DFT results

Formula	System	Functional	Remark	Adsorption energy (negative if bound) [eV]
W(NtBu)2(NMe2)2 adsorbed on bare MgO(100)	non-dissociative adsorption, θ = 0.57 nm⁻²	RPBE-D3//r²SCAN+rVV10	not checked against measurements	-1.88
SiH3CH3 on Co/Si-terminated CoSi(100) with 0.6 iPr-dad nm⁻² preadsorbed	1.56 nm² cell, iPr-dad: 1,4-diisopropyl-1,4-diazabutadiene	optB88-vdW//rev-vdW-DF2	the same calculation in rev-vdW-DF2 missed its lab check on clean surfaces; an adsorbed state may be short-lived; it may split as it lands	-1.21
CH3 adsorbed on a (0001) ruthenium surface already carrying 2.5 acetylacetonate groups per square nanometer	1.59 nm² cell, acac: acetylacetonate	rev-vdW-DF2	this method missed its lab check on clean surfaces	-2.45
PH3 adsorbed on α-cristobalite SiO2(101) with 4.9 Si-H per nm²	coverage 0.61 per nm², intact	r²SCAN+rVV10 in VASP	not checked against measurements	-0.19